Computed values

Formula & Case & Theory & Remark & Result \\
\hline
indium gallium oxide (amorphous, 1 In per 5 Ga) & Ga atom (with a share of the trapped electrons; neighbours O at 1.90, 1.91 and 1.92 Å; H at 2.17 Å; nearest metal Ga at 2.38 Å; 1.44 Å from the defect) at an O vacancy holding one H (charge -1; as H on metal; the missing O was bonded to 1 In and 2 Ga; nearest metals Ga at 1.4 Å, Ga at 1.6 Å, In at 2.4 Å, Ga at 2.8 Å and Ga at 3.4 Å) & LAK on r2SCAN geometries & such values missed their lab check; a learned potential made the glass; metals trap two of the electrons, and in HSE06 such forms are almost never as stable as charge +1 & quadrupole coupling C_Q of ⁷¹Ga -28.8 MHz; field-gradient asymmetry η 0.30 \\
amorphous Ga2O3 & Ga atom (bonded to 4 O at 1.80 to 1.91 Å), defect-free, quenched sample 6 & HSE06 on r2SCAN geometries & such values missed their lab check; a learned potential made the glass & quadrupole coupling C_Q of ⁷¹Ga -18.7 MHz \\
gallium zinc oxide (amorphous, 2 Ga per 1 Zn) & Ga atom (with a share of the trapped electrons; neighbours O at 1.90, 1.92 and 1.94 Å; nearest metal Zn at 2.35 Å; 1.39 Å from the defect) at an O vacancy with one H 4.1 Å away (charge -1; as H on metal; the missing O was bonded to 2 Ga and 1 Zn; the metals nearest to the vacant site are Zn at 1.3 Å, Ga at 1.4 Å, Ga at 2.5 Å, Ga at 3.3 Å and Ga at 3.7 Å) & r2SCAN meta-GGA & such values missed their lab check; a learned potential made the glass; metals trap two of the electrons; includes a lasting rearrangement of the glass & quadrupole coupling C_Q of ⁷¹Ga -26.9 MHz; field-gradient asymmetry η 0.12 \\